According to DFT-HSE06, orthorhombic BiVO4 (Cmcm) has a calculated minimum direct energy gap of 3.39 eV, a calculated band gap with SOC of 2.89 eV and a calculated smallest direct gap including spin–orbit coupling (SOC) of 2.93 eV.
At the DFT-HSE06 level, monoclinic C12H8Cl2CuN4 (P2_1/c) shows a calculated minimum direct energy gap of 3.41 eV.